Simulation summary

compound & space group & case & functional & WF [eV] \\
\hline
MgPtPd$_4$ & #65 & (010)-oriented surface, film thickness 17.4 Å & SOGGA & 4.97 \\